Calculated properties

VZr$_3$Hf$_2$N$_6$ in No. 189 was studied in SCAN, where its formation energy equals -1.8 eV per atom.